First-principles data

Task: estimate the RPBE//rev-vdW-DF2 result for the reaction N2* → 2 N* on Rh(111) precovered with 11.9 F per nm² (1.01 nm² cell) (remark: the layer rearranges into a higher form than its reference, and a lower one may exist).
Answer: reverse activation barrier from the separately adsorbed products 3.62 eV, energy of the transition state relative to the gas-phase reactant 5.39 eV and energy of the transition state less that on the clean surface, both relative to the gas 3.01 eV

Task: estimate the r2SCAN+rVV10//rev-vdW-DF2 result for the step N$_2$H$_4$* + Br* → NH$_2$NH* + HBr* on Mo(110) with a preadsorbed Br coverage of 5.3 nm⁻² (supercell area of 1.12 nm²) (remark: the same calculation in rev-vdW-DF2 missed its lab check on clean surfaces' barriers; the layer rearranges into a higher form than its reference, and a lower one may exist).
Answer: reverse activation barrier from the separately adsorbed products 0.72 eV

Q: What does optB88-vdW//rev-vdW-DF2 give for the splitting of adsorbed N$_2$ into 2 adsorbed nitrogen atoms on the silicon-terminated (112) face of tetragonal MoSi$_2$ already carrying 9.7 nitrogen atoms per square nanometer (supercell area of 1.24 nm²) (remark: the same calculation in rev-vdW-DF2 missed its lab check on clean surfaces' barriers; the surface itself rearranges; the layer rearranges into a lower form than its reference; the layer has a lower arrangement that the search missed; may include a further rebuilding of the surface)?
A: The reverse activation barrier from the separately adsorbed products is 1.82 eV.

Q: What does r2SCAN+rVV10//rev-vdW-DF2 give for the reaction CH2C(C)CH* → CH2CC* + CH* on Ru(0001) precovered with 3.9 CN per nm² (1.02 nm² cell) (remark: the same calculation in rev-vdW-DF2 missed its lab check on clean surfaces' barriers; the layer rearranges into a higher form than its reference, and a lower one may exist)?
A: The reverse activation barrier from the separately adsorbed products is 1.22 eV.

Task: estimate the RPBE//rev-vdW-DF2 result for the reaction HI* → H* + I* on Al-terminated θ-CuAl2(001) precovered with 10.9 F per nm² (supercell area of 1.46 nm²) (remark: the surface itself rearranges; the layer has a lower arrangement that the search missed; counts from the reactant's rearranged layer; the top may be too high, as its layer is in a higher form than the reactant's; the search may have missed a lower arrangement of the layer; may include a further rebuilding of the surface; only an estimate, as no saddle converged).
Answer: reverse activation barrier from the separately adsorbed products 2.09 eV

Q: What does RPBE//rev-vdW-DF2 give for *CH$_2$ → *CH + *H on Ir(111) predosed with iodine to 5.8 atoms nm⁻² (supercell area of 1.03 nm²) (remark: the saddle is mainly another motion than the bond's breaking)?
A: The reverse activation barrier from the separately adsorbed products is 0.73 eV.

Q: What does rev-vdW-DF2 give for the reaction Ti(C6H6)2* → Ti(cyclo[CCHCHCHCHCH])(C6H6)* + H* on Si-terminated C54-TiSi2(111) precovered with 15.4 Si per nm² (1.82 nm² cell) (remark: this method missed its lab check on clean surfaces' barriers; the surface itself rearranges; the layer rearranges into a lower form than its reference; the barrier may be too high, as the path starts above the reactants' lowest state; the layer is metastable; the barrier may be too low, as DFT didn't follow the whole path)?
A: The reverse activation barrier from the separately adsorbed products is 2.03 eV.